{"compound": "Sc₄CoGe₈", "space_group": "Pmm2", "method": "r2SCAN", "intensity reflection coefficient at 450 nm [%]": 52, "intensity reflection coefficient at 550 nm [%]": 51, "intensity reflection coefficient at 633 nm [%]": 52, "intensity reflection coefficient at 650 nm [%]": 53}
{"compound": "Ca₄Al₅", "space_group": "P6₃/mmc", "method": "r2SCAN", "intensity reflection coefficient at 450 nm [%]": 55, "intensity reflection coefficient at 550 nm [%]": 56, "intensity reflection coefficient at 633 nm [%]": 57, "intensity reflection coefficient at 650 nm [%]": 57}
{"compound": "Ba₂Zn₃In₄Al", "space_group": "P4̄m2", "method": "r2SCAN", "intensity reflection coefficient at 450 nm [%]": 58, "intensity reflection coefficient at 550 nm [%]": 54, "intensity reflection coefficient at 633 nm [%]": 57, "intensity reflection coefficient at 650 nm [%]": 57}
{"compound": "Mg₅NiAg", "space_group": "P4/mmm", "method": "r2SCAN", "intensity reflection coefficient at 450 nm [%]": 75, "intensity reflection coefficient at 550 nm [%]": 72, "intensity reflection coefficient at 633 nm [%]": 72, "intensity reflection coefficient at 650 nm [%]": 72}